Computed values

ordered WSe1.5Te0.5, point defect S_{Se} (site 1 of 3) in a sheet, doped with 16.7% sulfur by DFT-HSE06 (remark: doubtful) → conduction band minimum below the vacuum level 5.23 eV